Calculated properties

Calculations on rhombohedral ordered In0.2Al0.8P0.6As0.4 (#160) with r2SCAN+D3(BJ) yield a hole mass (harmonic mean over directions) of 0.354 m_e.
Calculations on hexagonal AgLi5 (#189) with r2SCAN (remark: without LO-TO splitting) yield a highest zone-center phonon frequency of 375 cm⁻¹.
Calculations on monoclinic Cd2GeRh2 (#12) with N12 yield a volume of 17.3 Å³ per atom.
With r2SCAN, we obtain for orthorhombic GeHfO8Si2 (#71) a formation energy of -2.68 eV per atom.
With LDA, we obtain for monoclinic MgO4S2V2 (#12) a volume of 15.1 Å³ per atom.
With LDA, we obtain for trigonal ordered TlGaS1.5Te0.5 (#156) (P = 1 GPa) a volume of 25.0 Å³ per atom.
Calculations on monoclinic Ba3Cd2Rh6Zn (#12) with PET-OMat-S (machine-learned potential) yield a volume of 25.9 Å³ per atom.
Calculations on fcc platinum (+3% uniaxial strain parallel to [111]) with PBEsol (remark: doubtful) yield a resistivity from phonons at 300 K (along c) of 9.777 μΩ cm and an electron-phonon coupling constant λ of 0.587. In the lab, unstrained Pt (Fm-3m) shows a resistivity of 10.6 μΩ cm (bulk) and an electron–phonon coupling constant of 0.6 (empirical, from tunnelling, Tc and specific heat).
With HSE06, we obtain for zinc-blende magnesium selenide (+2.4% shear, axes [001] and [110]) a calculated smallest direct gap of 3.566 eV. Experiment gives unstrained MgSe (zinc blende, F-43m) a band gap of 4.05 eV (300 K).
Calculations on monoclinic Ga4O12Sb3Sc (#3) with MACE-MPA-0+D3(BJ) (machine-learned potential) yield a formation energy of -2.03 eV per atom.
Calculations on orthorhombic NbRh5 (#65) ((001) in-plane biaxial strain of +2.4%) with LDA (VWN) yield a density of states within about 0.2 eV of the Fermi level of 0.913 states/eV per atom.
Calculations on trigonal AgAu2InPd (#156) (constrained to the CoAu2AgIn lattice) with PET-OMat-S (machine-learned potential) yield a lowest optical phonon at the zone centre (negative if imaginary) of 71.27 cm⁻¹.
With PET-MAD-S 1.6 (machine-learned potential), we obtain for rhombohedral Ga2Mg3O6 (#160) an elastic constant C44 of 53.91 GPa, a Poisson's ratio (Hill average) of 0.353, a longitudinal speed of sound in a polycrystal of 7.303 km/s, a transverse speed of sound in a polycrystal of 3.480 km/s and an elastic Debye temperature of 523.0 K.
Calculations on orthorhombic NbW (#65) with PBEsol yield a density of states within about 0.2 eV of the Fermi level of 0.612 states/eV per atom, a mean Fermi velocity of 7.636 10⁵ m/s, a Drude plasma energy (mean over directions) of 8.176 eV and a resistivity times mean free path, ρλ (mean over directions) of 6.714 10⁻¹⁶ Ω m².
With TPSSh, we obtain for cubic Ca6O8Sn (#225) (P = 3 GPa) a calculated smallest direct gap of 4.564 eV.
With PET-OMat-S (machine-learned potential), we obtain for orthorhombic ordered Ba2Zn0.5Cd0.5 (#65) ((001) in-plane biaxial strain of -4.5%) (remark: without LO-TO splitting) a highest zone-center phonon frequency of 104 cm⁻¹.